1. CdHSbSr (#156): r2SCAN electron density of states mass 1.1 m_e, effective density of conduction states at 300 K 2.9e+19 per cm³, distance to the next conduction band 0.72 eV, hole mass 0.45 m_e, hole density of states mass 0.81 m_e, effective density of valence states at 300 K 1.8e+19 per cm³
2. Hf2N2Se (#194): r2SCAN electron density of states mass 0.72 m_e, effective density of conduction states at 300 K 1.5e+19 per cm³, distance to the next conduction band 0.43 eV, hole mass 0.46 m_e, hole density of states mass 0.47 m_e, effective density of valence states at 300 K 8.1e+18 per cm³
3. La2S6Tl3Tm (#12): r2SCAN+rVV10 electron density of states mass 1.4 m_e, effective density of conduction states at 300 K 4e+19 per cm³, distance to the next conduction band 0.26 eV, hole mass 0.42 m_e, hole density of states mass 0.44 m_e, effective density of valence states at 300 K 7.3e+18 per cm³
4. RbLiIrCl6 (P312): r2SCAN+rVV10 electron density of states mass 7.4 m_e, effective density of conduction states at 300 K 5.1e+20 per cm³, distance to the next conduction band of its spin 2.35 eV, distance to the conduction bottom of the other spin 2.32 eV, hole mass 5.0 m_e, hole density of states mass 3.3 m_e
5. CeCl6Fe (#12): r2SCAN+U+rVV10 electron density of states mass 32 m_e, effective density of conduction states at 300 K 4.5e+21 per cm³, distance to the next conduction band of its spin 0.11 eV, hole density of states mass 24 m_e, effective density of valence states at 300 K 2.9e+21 per cm³, distance to the next valence band of its spin 0.39 eV
6. CuF6Ta (#87): r2SCAN electron density of states mass 35 m_e, effective density of conduction states at 300 K 5.1e+21 per cm³, distance to the next conduction band 0.00 eV, hole mass 6.6 m_e, hole density of states mass 24 m_e, effective density of valence states at 300 K 2.9e+21 per cm³
7. Ge2NbO8Y (#119): r2SCAN electron density of states mass 5.3 m_e, effective density of conduction states at 300 K 3e+20 per cm³, distance to the next conduction band 0.93 eV, hole mass 3.2 m_e, hole density of states mass 4.9 m_e, effective density of valence states at 300 K 2.7e+20 per cm³
8. Li2MnTi2S6 (C2/m): r2SCAN electron density of states mass 1.5 m_e, effective density of conduction states at 300 K 4.4e+19 per cm³, distance to the next conduction band of its spin 0.11 eV, distance to the conduction bottom of the other spin 0.14 eV, hole mass 0.66 m_e, hole density of states mass 2.3 m_e
9. F4MgNa2 (#55): r2SCAN electron density of states mass 0.58 m_e, effective density of conduction states at 300 K 1.1e+19 per cm³, distance to the next conduction band 1.36 eV, hole mass 7.3 m_e, hole density of states mass 8.3 m_e, effective density of valence states at 300 K 6e+20 per cm³
10. CsCuPS4 (#140): r2SCAN+rVV10 electron density of states mass 9.5 m_e, effective density of conduction states at 300 K 7.4e+20 per cm³, distance to the next conduction band of its spin 0.00 eV, hole mass 5.0 m_e, hole density of states mass 9.6 m_e, effective density of valence states at 300 K 7.5e+20 per cm³
11. TlFeBr5 (P-1): r2SCAN+U+rVV10 electron density of states mass 3.1 m_e, effective density of conduction states at 300 K 1.4e+20 per cm³, distance to the next conduction band of its spin 0.26 eV, hole mass 5.3 m_e, hole density of states mass 4.9 m_e, effective density of valence states at 300 K 2.7e+20 per cm³
12. Ba5(PO4)3Br (P63/m): r2SCAN electron density of states mass 0.64 m_e, effective density of conduction states at 300 K 1.3e+19 per cm³, distance to the next conduction band 0.15 eV, hole mass 8.6 m_e, hole density of states mass 12 m_e, effective density of valence states at 300 K 1e+21 per cm³
13. Ac3N5S2Ta2 (#139): r2SCAN electron density of states mass 0.60 m_e, effective density of conduction states at 300 K 1.2e+19 per cm³, distance to the next conduction band 0.16 eV, hole mass 1.2 m_e, hole density of states mass 2.7 m_e, effective density of valence states at 300 K 1.1e+20 per cm³
14. BaCuScSe3 (#11): r2SCAN+rVV10 electron density of states mass 0.97 m_e, effective density of conduction states at 300 K 2.4e+19 per cm³, distance to the next conduction band 0.40 eV, hole mass 0.95 m_e, hole density of states mass 1.5 m_e, effective density of valence states at 300 K 4.5e+19 per cm³
15. AmCrO6RaSr (#15): r2SCAN+U electron density of states mass 3.5 m_e, effective density of conduction states at 300 K 1.6e+20 per cm³, distance to the next conduction band of its spin 0.00 eV, distance to the conduction bottom of the other spin 1.53 eV, hole mass 2.8 m_e, hole density of states mass 5.3 m_e
16. calcium zinc oxysulfide (#36): r2SCAN electron density of states mass 0.32 m_e, effective density of conduction states at 300 K 4.4e+18 per cm³, distance to the next conduction band 1.33 eV, hole mass 0.67 m_e, hole density of states mass 0.99 m_e, effective density of valence states at 300 K 2.5e+19 per cm³